DFT results

With r2SCAN+rVV10 with HSE06 band edges, we obtain for a tetragonal FeF2 (110)/tetragonal SnO2 (110) stack a valence band lineup (film measured from the substrate) of 1.57 eV and a conduction band lineup (film measured from the substrate) of 2.43 eV.